formula & symmetry & method & result \\
\hline
TlAuBr2Cl2 & C2/c & DFT-HSE06 & calculated minimum direct band gap 2.38 eV; bandgap calculated with spin–orbit coupling (SOC) 2.35 eV; calculated SOC-corrected minimum direct gap 2.37 eV \\
monoclinic Fe$_{2}$P$_{2}$O$_{7}$ (iron(II) pyrophosphate) & P2$_{1}$/c & r²SCAN+U & average electron effective mass 20.00 m_e \\
hexagonal Rh$_{6}$SrGeAs$_{3}$ & P$\bar{6}$m2 & DFT-r2SCAN & L* 77; CIELAB a* 0.00; CIE b* -2; chroma C* 2 \\
orthorhombic CrThO$_{10}$I$_{2}$ & P2$_{1}$2$_{1}$2$_{1}$ & DFT-r2SCAN & electric field gradient V$_{zz}$ at Cr 0.85 ×10²¹ V/m²; EFG asymmetry parameter η at the Cr site 0.81; absolute value of the nuclear quadrupole coupling constant of chromium 3.07 MHz; highest Cr NQR frequency 1.70 MHz; electric field gradient V$_{zz}$ at Th 23.1 ×10²¹ V/m²; EFG asymmetry parameter η at the Th site 0.55 \\